Calculated properties

Within PBEsol, Cd₅SeTe₄ in R3m is found to have a directionally averaged hole effective mass (harmonic mean) of 0.122 m0.
Within PBEsol+D3(BJ), AgKSeO₆ in P312 (under an applied pressure of 12 GPa) is found to have a directionally averaged hole effective mass (harmonic mean) of 3.031 m0.
Within GFN1-xTB (tight binding), Mo₃WS₆Se₂ in Pm (-1% axial strain in the [010] direction) (remark: doubtful: it relaxed to a cell whose proportions differ from the given one's by over 8%) is found to have a directionally averaged hole effective mass (harmonic mean) of 0.997 m0, a ΔE vs. the undeformed cell of 0.850 meV/atom and a uniaxial tensile stress (negative in compression) of -1.535 GPa.
Within LDA, ZnMgCl₄ in P4̄m2 (uniaxial [110] strain of +2%, laterally clamped) (remark: doubtful) is found to have a directionally averaged hole effective mass (harmonic mean) of 1.783 m0.
Within PBE, SnHfPb₂O₆ in P4/mmm is found to have a directionally averaged hole effective mass (harmonic mean) of 1.732 m0.
SrSc2HfO6 in Imm2 was studied in PBEsol, where its directionally averaged hole effective mass (harmonic mean) equals 1.160 m0.
Within RPBE, ZnBe₃O₄ in Amm2 is found to have a directionally averaged hole effective mass (harmonic mean) of 1.353 m0.
A two-dimensional crystal of Sb₂STe₂ (in-plane strain: +1.2%, biaxial) was studied in PBE, where its directionally averaged hole effective mass (harmonic mean) equals 1.122 m0, its ΔE vs. the undeformed cell equals 1.128 meV/atom and its avg. in-plane σ_2D (tension > 0) equals 0.497 N/m.
AgZn2GaO4 in P2/m (at 2 GPa) was studied in PBE+D3, where its directionally averaged hole effective mass (harmonic mean) equals 0.674 m0.
SnZnCdGeO₆ in R3 was studied in PBE, where its directionally averaged hole effective mass (harmonic mean) equals 2.554 m0.
Al₂GaScN₄ in P3m1 was studied in WC, where its directionally averaged hole effective mass (harmonic mean) equals 0.651 m0.
Within PBE, SnTi2O6 in C222 (remark: doubtful) is found to have a directionally averaged hole effective mass (harmonic mean) of 2.834 m0.
AlGa₂SbAs₂ in Cm ((001) biaxial strain, ε = -2%) was studied in r2SCAN, where its directionally averaged hole effective mass (harmonic mean) equals 0.157 m0, its ΔE vs. the undeformed cell equals 8.374 meV/atom and its average in-plane stress (σ_xx + σ_yy)/2 (tensile > 0) equals -2.717 GPa.
Within PBEsol, In₄Y₃N₇ in C2/m (remark: doubtful) is found to have a directionally averaged hole effective mass (harmonic mean) of 0.604 m0.
Within PBE+D3(BJ), SeO2 in Pmc21 (+1% biaxial strain in the (001) plane) is found to have a directionally averaged hole effective mass (harmonic mean) of 2.533 m0, a ΔE vs. the undeformed cell of 0.537 meV/atom and an average in-plane stress (σ_xx + σ_yy)/2 (tensile > 0) of 0.678 GPa.
Within GLLB-SC, a two-dimensional crystal of CdZnP₂S₆ is found to have a directionally averaged hole effective mass (harmonic mean) of 0.769 m0.
AlGa₂As₃ in P3m1 ((0001) biaxial strain, ε = +2.4%) was studied in PW91, where its directionally averaged hole effective mass (harmonic mean) equals 0.460 m0.
Within PBEsol, Pb2Zn2SeTe3 in R3m is found to have a directionally averaged hole effective mass (harmonic mean) of 0.543 m0.
In3GaAl2N6 in Cm (+1.2% biaxial strain in the (001) plane) was studied in r2SCAN, where its directionally averaged hole effective mass (harmonic mean) equals 0.454 m0.
Within PBE+D3(BJ), silicon dioxide in P6₂22 (+1% axial strain in the [11̄00] direction) (remark: doubtful) is found to have a directionally averaged hole effective mass (harmonic mean) of 2.458 m0.
Within PBEsol, hafnium germanate in P4̄2₁m is found to have a directionally averaged hole effective mass (harmonic mean) of 1.921 m0, a Voigt–Reuss–Hill shear modulus of 114.6 GPa, a Hill-averaged Young's modulus of 294.2 GPa, an elastic stiffness c11 of 289.7 GPa and an elastic stiffness c12 of 187.1 GPa.
Within PBEsol, ZnMgO₂ in R3m (under an applied pressure of 4 GPa) is found to have a directionally averaged hole effective mass (harmonic mean) of 0.791 m0.
Within PBEsol, Pb2HfTiO6 in P4/mmm (at 6 GPa) is found to have a directionally averaged hole effective mass (harmonic mean) of 0.406 m0.
Within r2SCAN, CsRbClI in P4mm (-2.4% biaxial strain in the (001) plane) (remark: doubtful) is found to have a directionally averaged hole effective mass (harmonic mean) of 1.217 m0.